DFT results

compound; space group; case; method; remark; result
rhombohedral SrCaNCl; R3m; -; PET-OMAD-S (machine-learned potential); -; lowest optical phonon at the zone centre (negative if imaginary) 116.5 cm⁻¹
NbPd3Zn2; P4/mmm; (110) surface, 6.0 Å film; r2SCAN+rVV10; -; calculated band gap 0.00 eV
tetragonal YCu6Ge2; P4/mmm; H_{i}⁰ defect, 36-atom host supercell; r2SCAN+rVV10; -; density of states within about 0.4 eV of the Fermi level 0.285 states/eV per atom
tetragonal PbTe3; P4/nmm; Cl_{Te} defect (next to 6 Te), 1-in-24 replacement; vdW-DF; doubtful: it includes the strain energy of another functional's geometry; substitution energy -0.82 eV
cubic AuSnBi(110) slab; F-43m; thickness t = 9.7 Å; r2SCAN; -; surface energy 0.41 J/m²
trigonal MoAs (molybdenum monoarsenide); P3m1; As_{i}⁰ defect, 36-atom host supercell; PBEsol; -; density of states within about 0.4 eV of the Fermi level 0.489 states/eV per atom
orthorhombic SrSnZnSb2; Cmc2_1; -; PBEsol; doubtful: it relaxed to a cell whose proportions differ from the given one's by over 8%; density of states within about 0.4 eV of the Fermi level 0.191 states/eV per atom
tetragonal CuAgIn12Bi2; I4/mmm; -; r2SCAN; -; volume 25.4 Å³ per atom